Simulation summary

| formula | symmetry | case | method | result |
|---|---|---|---|---|
| PdPtSn2S8 | P-1 | +1.2% biaxial strain in the (100) plane | PBEsol+DMFT | largest persistent d-electron local moment in the paramagnet 0.018 μ_B; largest equal-time local magnetic moment of any d shell 0.989 μ_B |
| rhombohedral AlLuCO | R-3m | - | SevenNet-l3i5+D3(BJ) (machine-learned potential) | enthalpy of formation -1.82 eV atom⁻¹ |